According to HSE06 ΔSCF on r2SCAN+rVV10 geometries, a surface O atom (bonded to 2 Hf, and to Al of the adsorbate; 0.1 Å above the adsorbate-free surface's top heavy atom; O-Hf 1.98 to 2.45 Å, O-adsorbate Al 1.78 Å) beside reacted AlMe3 (split into C2H6Al (on Hf and O) and CH3 (on Hf)) on clean m-HfO2(001) (0.95 nm⁻² coverage) (remark: its lab check passed, but had no case like this; the surface is metastable, as it has a lower form; other products may be lower) has a core-level O 1s binding energy (from the vacuum level of the adsorbate-free surface, calibrated to one measured line) of 535.61 eV and a core-level O 1s binding-energy shift (relative to the substrate's own line) of -0.44 eV.
At the rev-vdW-DF2//r2SCAN+rVV10 level, the etch step (*N)HfF3 + H2O(g) → *NH + HfF3(OH)(g) (H2O breaking the last Hf-N back bond; once the site has reacted with 2 HF; Hf in place of the reacting Si atom; the site also has a dative bond to *NH2) on β-Si3N4(0001) with a mixed termination of 6.0 NH2 nm⁻² and 6.0 NH nm⁻² (1.50 nm² surface cell) (remark: not checked against measurements) shows an adsorption energy before reaction (negative if bound) of -0.44 eV, a reaction energy (from the separated reactants to the separated products) of 0.81 eV, a reaction energy (from the separated reactants to the adsorbed products, before desorption) of -0.78 eV and a desorption energy of the gaseous product of 1.59 eV.
At the ωB97M-V//ωB97X-D3(BJ) level, the gas-phase formation of CH3Si(CH3)2SiH3 and SiH3Cl from SiCl(CH3)3 and Si2H6 by silylation (remark: not checked against measurements) shows an activation enthalpy at 298 K (from separated reactants, singlet path) of 260.0 kJ/mol.
According to LDA on r2SCAN geometries, the extrinsic stacking fault on (0001) in Re (P63/mmc) (remark: not checked against measurements) has a fault energy of 399 mJ/m².
At the r2SCAN meta-GGA level, an O atom (bonded to 2 In and 2 Ga; 2.81 Å from the defect) at an O vacancy (charge +2; the missing O was bonded to 2 In and 2 Ga; nearest metals Ga at 2.3 Å, In at 2.3 Å, Ga at 2.6 Å, In at 2.6 Å and In at 3.4 Å) in a-InGaZnO (In:Ga:Zn = 4:2:3) (remark: not checked against measurements; a learned potential made the glass; without the cell's charged background, about 0.2 eV higher per unit of positive charge; with the core hole its sign may differ) shows an initial-state O 1s binding-energy shift (relative to its element's mean in the defect-free film) of 0.44 eV and an initial-state O 1s binding-energy shift (relative to the same atom without the defect) of 0.17 eV.
At the B2GP-PLYP-D3(BJ)//ωB97X-D3(BJ) level, the gas-phase dissociation TiF2(NH2) → TiF(NH2) + F (remark: not checked against measurements) shows a bond dissociation energy at 0 K of 6.48 eV.
According to HSE06 hybrid DFT, shandite (Pb2Ni3S2) (r2SCAN-optimized geometry) has a product ρλ of resistivity and mean free path (constant mean free path, along a) of 21.3 ×10⁻¹⁶ Ω m², a product ρλ of resistivity and mean free path (constant mean free path, along c) of 37.5 ×10⁻¹⁶ Ω m² and a product ρλ of resistivity and mean free path (constant mean free path, from the conductivity's mean over directions) of 24.9 ×10⁻¹⁶ Ω m².
At the HSE06 on r2SCAN+rVV10 geometries level, a free-standing (110) film of 5 cation layers cut from monoclinic (P21/c) ZrO2 (bare) (remark: not checked against measurements; the k-mesh can miss a band edge) shows an electron affinity (from the bulk band edge, face with the higher vacuum level) of 1.60 eV and an electron affinity (from the bulk band edge, face with the lower vacuum level) of 1.57 eV.
At the transition-state theory on optB88-vdW//r2SCAN+rVV10 level, the reaction Mo(MeCp)(CO)2(NO) → O* + C8H7MoNO2* (Mo(MeCp)(CO)2(NO) = dicarbonyl(methylcyclopentadienyl)(nitrosyl)molybdenum) on pristine (100) surface of TiN (lateral cell area 1.16 nm², under 10 Pa of gas) (remark: r2SCAN+rVV10 missed its lab check on sticking probabilities) shows a Arrhenius activation energy of the reaction from the adsorbed state (250 °C) of 0.44 eV, a log10 of the rate constant of the reaction from the adsorbed state in s⁻¹ (250 °C) of 8.9, a log10 of the reverse rate constant in s⁻¹ (250 °C) of -5.0 and a log10 of the reaction probability per collision (250 °C) of 0.0.
According to DD-r2SCAN, Se on N's site in wurtzite GaN (P63mc) (in its lowest form at each charge) (remark: not checked against measurements) has a relaxation volume (charge +1, Fermi level at the valence band top) of 16.2 Å³, a relaxation volume (charge +1, Fermi level at the conduction band bottom) of 22.2 Å³, a slope of the formation energy with tensile biaxial strain in the (001) plane (charge +1, Fermi level at the valence band top) of -341 meV/% and a slope of the formation energy with tensile strain under uniaxial stress along [100] (charge +1, Fermi level at the valence band top) of -115 meV/%.
According to r2SCAN+rVV10, a rocksalt SrO/BaO (001) superlattice (repeat unit of 3 then 1 cation planes, zero applied stress, space group P4/mmm, axes a ≤ b of the pseudocubic cell) (remark: not checked against measurements) has a lattice constant a of 5.254 Å, a lattice constant b of 5.254 Å, a lattice constant c of 5.247 Å and a volume per formula unit of 36.20 Å³.
According to ωB97M-V/C-PCM//B3LYP-D4, Al-O bond breaking by HF2⁻(aq) in Al2O3 modeled as an AlF2(H2O)-OAl(OH)2(H2O) cluster (1 M etchant, 3 more waters treated explicitly, bond from the metal to the incoming group forms first) (remark: this method missed its lab check; the metal has fewer neighbors than in many solids, so may react far more easily than its film; the metal may hold too few waters; ωB97M-V's barriers on metals are below measured ones; forms with a further bridge, which can be much lower, were left out) has a Gibbs energy barrier at 25 °C (largest rise from the reactants or any minimum reached first) of 24.9 kJ/mol and a log10 of the Eyring rate per bond in s⁻¹ (25 °C, 1 mol/L of etchant) of 8.4.
At the ωB97M-V//r2SCAN+rVV10 with a CCSD(T) cluster correction level, the reaction Si-H* + Si2Cl6 → Si-Si(SiCl3)Cl2* + HCl (ligand exchange on a hydrogen-ended surface; SiCl3 = trichlorosilyl) on Si(100)-(2×1):H, one H per surface dimer atom (1.18 nm² surface cell) (remark: not checked against measurements) shows an activation barrier (from the adsorbed state) of 2.13 eV, a transition-state energy (relative to the separated reactants) of 1.51 eV, a reverse barrier (from the adsorbed products) of 1.29 eV and an overall barrier (largest rise from any state to a later one, desorption included) of 2.13 eV.
At the HSE06 ΔSCF level, a Si atom (bonded to 1 O at 1.65 Å and 3 Si at 2.32 to 2.41 Å; 4.0 Å from the defect's centre; 2.7 Å into the Si from the interface) at a regular Si-Si bond with added H (charge -1; 1.6 Å into the Si from the interface) in a stack of SiO2 film on the Si(001) substrate in model 2 (remark: atoms' shifts narrowly missed their lab check; one small model of the interface; the frozen core made Si's shifts 12% too large in test molecules) shows a core-level Si 2p binding-energy shift (relative to the same atom without the defect) of -0.71 eV.
According to r2SCAN+rVV10, 2L α-In2Se3 (AcBbA/BcCaB, tetrahedral sides inward) (stacking written from the bottom layer up, anion sites capitalized, field-effect doping with two symmetric gates, 300 K electronic temperature, no relaxation upon doping) (remark: not checked against measurements) has a share of the carriers on layer 1 from the bottom with 3×10¹³ holes per cm² of 0.50, a share of the carriers on layer 2 from the bottom with 3×10¹³ holes per cm² of 0.50, a share of the carriers on layer 1 from the bottom with 1×10¹³ holes per cm² of 0.50, a share of the carriers on layer 2 from the bottom with 1×10¹³ holes per cm² of 0.50, a share of the carriers on layer 1 from the bottom with 0.3×10¹³ holes per cm² of 0.49 and a share of the carriers on layer 2 from the bottom with 0.3×10¹³ holes per cm² of 0.51.
At the optB88-vdW//rev-vdW-DF2 level, the reaction Ti(Cp)* → Ti* + (Cp)* on Si/Ti-terminated C54-TiSi2(131) (axes a < b < c) (remark: the same calculation in rev-vdW-DF2 missed its lab check; a much lower path may exist) shows an activation barrier from the adsorbed reactant of 1.67 eV.
According to ωB97M-V//PBE0-D3(BJ), the gas-phase reaction WF5(NMe2) → WF5 + NMe2 (remark: not checked against measurements; unsure, as CCSD(T) disagrees) has a bond dissociation enthalpy at 298 K of 285.5 kJ/mol, a Gibbs energy of reaction at 298 K and 1 bar of 225 kJ/mol, a Gibbs energy of reaction at 500 K and 1 bar of 183 kJ/mol and a Gibbs energy of reaction at 700 K and 1 bar of 143 kJ/mol.
According to rev-vdW-DF2//r2SCAN+rVV10, the reaction HfCl4 → HfCl3* + Cl* at a full inhibitor layer of butylamine (bound by BuNH2 → C4H10N* + ½ H2; 6.1 per nm²) on pristine Cu(111) (1.48 nm² supercell) (remark: not checked against measurements; an inhibitor lifts off the surface, over an unknown barrier; from a constrained structure, not a true saddle; includes a rearrangement of the surface; the inhibitors move aside, over an unknown barrier) has a transition-state energy (relative to the separated reactants) of 0.37 eV, an activation barrier (from the adsorbed state) of 0.63 eV and a shift of the transition-state energy by the inhibitor (inhibited less uninhibited surface, each at its best site) of 1.01 eV.
According to transition-state theory on HSE06-D3(BJ)//r2SCAN+rVV10, the reaction AsH2C(CH3)3(g) + CH3* → AsHC(CH3)3* + CH4(g) (exchange with a surface group; the molecule's H atom bonds to the surface group's C atom, and the rest of the molecule stays on the surface) at a surface In atom on otherwise clean InP(001)-2×4 with mixed dimers (a neighbouring P bears H, 2.77 nm² cell) (remark: not checked against measurements; a higher saddle may lie on the way; the barrier may be largely the molecule's release from another site) has a log10 of the rate constant of crossing the barrier in s⁻¹ (from the adsorbed state, 400 °C) of -0.6, a log10 of the rate constant of crossing the barrier in s⁻¹ (from the adsorbed state, 550 °C) of 1.7 and a log10 of the rate constant of crossing the barrier in s⁻¹ (from the adsorbed state, 700 °C) of 3.4.
According to HISS, the F dopant at the O site of amorphous In-Ga-O with cation ratio In:Ga = 3:1 (O site, original bond lengths 1.82 Å (Ga), 2.23 Å (In), 2.24 Å (In)) (remark: a learned potential made the glass; not checked against measurements; one site in one model) has a transition level below conduction band (+1/-1) of -1.18 eV.
At the scalar-relativistic r2SCAN level, an isolated pair of neutral O and Se atoms (lowest electronic state found) shows an energy of the next electron configuration found above the lowest (0.15 Å apart) of 0.14 eV, an energy of the next electron configuration found above the lowest (0.2 Å apart) of 0.57 eV, an energy of the next electron configuration found above the lowest (0.25 Å apart) of 0.76 eV, an energy of the next electron configuration found above the lowest (0.4 Å apart) of 0.98 eV, an energy of the next electron configuration found above the lowest (0.45 Å apart) of 0.24 eV and an energy of the next electron configuration found above the lowest (0.5 Å apart) of 0.26 eV.
According to r2SCAN meta-GGA, the 13 non-hydroxyl O atoms (those within 4 Å of the defect) at interstitial H (charge -1; as a hydroxyl; nearest metals Ga at 2.4 Å, Ga at 2.4 Å, Zn at 2.6 Å, Zn at 3.1 Å and Zn at 3.1 Å) in InGaZnO4 in the amorphous phase (remark: not checked against measurements; a learned potential made the glass; metals trap two of the electrons, and in HSE06 such forms are almost never as stable as charge +1; includes a lasting rearrangement of the glass; without the cell's charged background, about 0.2 eV higher per unit of positive charge) has a mean initial-state O 1s binding-energy shift (relative to the same atoms without the defect) of -0.12 eV.
At the B3LYP-D4/C-PCM level, the aqueous cleavage of the Si-H bond of Si(BH3⁻)(SiH3)(OH)-H (a cluster model of silicon with boron) by water (extra explicit H2O: 3, medium: pure water, mechanism: direct with no adduct) (remark: this method missed its lab check) shows a Gibbs energy rise at 25 °C (between the two points that set ωB97M-V's barrier) of 154.6 kJ/mol.
According to ωB97M-V//r2SCAN+rVV10 with a CCSD(T) cluster correction, the etch step (*O)3Si(CH3) + HF(g) + H2O(g) → (*O)3SiF + CH4(g) + H2O(g) (HF replacing CH3, with H2O as the proton's relay) on amorphous SiO2 with 4.1 Si-CH3 per nm² (four-coordinate silicon site, initial bond distances 1.62, 1.64 and 1.67 Å to oxygen and 1.85 Å to carbon, 1.45 nm² cell) (remark: not checked against measurements; may include the release of crowding strain; one patch of a glass that a learned potential made; one site of one small amorphous model) has a reaction energy (from the separated reactants to the separated products) of -1.68 eV, a reaction energy (from the separated reactants to the adsorbed products, before desorption) of -2.04 eV and a desorption energy of both gaseous products of 0.36 eV.
According to HSE06 on r2SCAN geometries, a Zn atom (with a share of the trapped electrons; neighbours O at 1.95, 2.03 and 2.06 Å; nearest metal In at 2.62 Å; 2.6 Å from the defect) at interstitial H (charge -1; as a hydroxyl; nearest metals Zn at 2.5 Å, Zn at 2.5 Å, Zn at 2.6 Å, Zn at 2.6 Å and In at 2.7 Å) in amorphous ternary oxide containing indium and zinc in a mole ratio of 1 to 2 (remark: such values missed their lab check; a learned potential made the glass; it may ionize in a larger cell; metals trap two of the electrons, and in HSE06 such forms are almost never as stable as charge +1) has a quadrupole coupling C_Q of ⁶⁷Zn of 18.8 MHz and a field-gradient asymmetry η of 0.83.
At the r2SCAN meta-GGA level, the F-43m InP host with sulfur incorporated at 1.56% of the phosphorus lattice positions (3.1×10²⁰ cm⁻³) (host at its undoped r2SCAN+rVV10 lattice constants, with regularly spaced neutral dopants) (remark: the same calculation in HSE06 missed its lab check) shows a change from spin-orbit coupling in the optical effective mass (undoped host with as many electrons in rigid bands) of 0.0 %.
At the HSE06 hybrid DFT level, the V_{O} defect in sinoite (Si2N2O) (charge +1, spin 1/2, about Cs symmetry, nucleus: Si with 3 N at 1.69 to 1.70 Å, with the most spin, mean of 2 alike) (remark: this charge is never the stable one; the isotropic part lacks core polarization) shows a principal ²⁹Si hyperfine value (smallest in size) of -145 MHz, a principal ²⁹Si hyperfine value (middle in size) of -146 MHz and a principal ²⁹Si hyperfine value (largest in size) of -211 MHz.
According to HSE06 on r2SCAN+rVV10 geometries, Gd-substituted wurtzite Al0.83Sc0.17N (4.17% cation-site substitution) (unstressed, one Al38Sc8Gd2N48 SQS, +P to −P along the lowest unconstrained path located, 48 f.u. switched) (remark: 4f levels left out) has a calculated band gap (at the transition state) of 4.34 eV.
At the transition-state theory on RPBE//r2SCAN+rVV10 level, the reaction Ge-H* + MoO2Cl2 → Ge-MoO2Cl* + HCl (ligand exchange on a hydrogen-ended surface) on Ge(100)-(2×1):H, one H per surface dimer atom (1.28 nm² surface cell) (remark: not checked against measurements) shows a log10 of the rate of crossing the barrier in s⁻¹ (from the gas at 1 Torr, per free site, 100 °C) of -21.5, a log10 of the rate of crossing the barrier in s⁻¹ (from the gas at 1 Torr, per free site, 200 °C) of -16.7, a log10 of the rate of crossing the barrier in s⁻¹ (from the gas at 1 Torr, per free site, 300 °C) of -13.5 and a log10 of the rate of crossing the barrier in s⁻¹ (from the gas at 1 Torr, per free site, 400 °C) of -11.3.
At the rev-vdW-DF2 level, a vacancy of Te beside a vacancy of Te across the layer in free-standing monolayer 2H-MoTe2 (remark: such values missed their lab check) shows a transition level above valence band (0/-1) of 1.06 eV, a transition level below conduction band (0/-1) of 0.05 eV, a transition level relative to the vacuum level (0/-1) of -4.02 eV, a transition level above valence band (-1/-2) of 1.52 eV, a transition level below conduction band (-1/-2) of -0.41 eV and a transition level relative to the vacuum level (-1/-2) of -3.56 eV.
According to r2SCAN+rVV10 on r2SCAN geometries, an extra Mo atom in amorphous Si4O5N2 (charge +1, Fermi level at mid-gap, mean over cells' lowest sites) (remark: not checked against measurements; a learned potential made the glass) has a solution energy (against bulk Mo) of 3.45 eV and a solution energy (against a free Mo atom) of -2.53 eV.
According to RPBE//rev-vdW-DF2, the reaction CHCHCH2O* + O* → CCHCH2O* + OH* on Co(0001) has an activation barrier from the separately adsorbed reactants of 0.99 eV.